Simulation summary

With PET-MAD-S 1.6 (machine-learned potential), we obtain for tetragonal ordered K0.4Na0.6Br (space group No. 139) a formation energy from the elements of -1.95 eV/atom.
With MACE-MPA-0 (machine-learned potential), we obtain for rhombohedral BiCuO2 (space group No. 166) a lowest optical phonon frequency at Γ (imaginary shown as negative) of -155.5 1/cm.